Computed values

compound & symmetry & method & remark & excess enthalpy over a mechanical mixture of P2/m Co3ZnF8 and P2/m Mn3ZnF8 [meV per atom] \\
\hline
monoclinic Mn2CoZnF8 & P2/m, No. 10 & PBEsol & doubtful: it includes the strain energy of another functional's geometry & 5.029 \\